Q: What does DFT (PBEsol) give for ordered Cs$_{0.75}$Rb$_{0.25}$ScS$_{2}$ (R3m) (remark: doubtful)?
A: The hole effective mass (harmonic mean over directions) is 0.546 mₑ.

Task: estimate the DFT (r2SCAN) result for Sr$_{2}$Bi$_{2}$O$_{2}$S$_{3}$ (C2/m).
Answer: hole effective mass (harmonic mean over directions) 0.552 mₑ

Q: What does DFT (PBEsol) give for ordered Cs$_{0.5}$Rb$_{0.5}$CO (Cmcm) (remark: doubtful)?
A: The hole effective mass (harmonic mean over directions) is 2.663 mₑ.

Task: estimate the DFT (PBEsol) result for SnPt$_{2}$O$_{6}$ (C2/m) (remark: doubtful).
Answer: hole effective mass (harmonic mean over directions) 2.132 mₑ

Q: What does TASK give for YLuBiSbO8 (C2)?
A: The hole effective mass (harmonic mean over directions) is 4.207 mₑ.

Q: What does DFT (PBEsol) give for NbVO$_{5}$ (P4/nmm) (remark: doubtful)?
A: The hole effective mass (harmonic mean over directions) is 2.031 mₑ.

Task: estimate the HSE12 result for InAlGa2P3As (Pm).
Answer: hole effective mass (harmonic mean over directions) 0.296 mₑ

Task: estimate the DFT (LDA) result for Na$_{2}$CdGeO$_{4}$ (I$\bar{4}$).
Answer: hole effective mass (harmonic mean over directions) 2.787 mₑ